- monazite LaPO₄: PBEsol, at the ground state's structure estimated depth of the Ce³⁺ 5d level below the conduction band edge 0.97 eV
- Pt₅Ge₂ (space group #15): r²SCAN total magnetic moment per atom 0.0 μB/atom
- TlNi3O6 (space group C2/m): r²SCAN heat of formation -1.0 eV per atom
- CsCl-type ZrOs (210): r²SCAN work function 3.8 eV